| Crystal | Symmetry | Theory | Result |
|---|---|---|---|
| ordered PdGe0.2Si0.8 | P4/mmm, No. 123 | TM | theoretical energy band gap 0.0 eV |
| ordered Cs0.5Rb1.5Se | P-4m2, No. 115 | HSE03 | theoretical direct gap Eg,dir 2.445 eV |
| BaAgSn | P-6m2, No. 187 | DFT-PBEsol | lowest ω_opt(Γ) (< 0 if imaginary) 86.36 cm^-1 |
| Ga3AlSbAs3 | Pmm2 | MACE-MPA-0 (machine-learned potential) | elastic Debye temperature θD 277.4 K |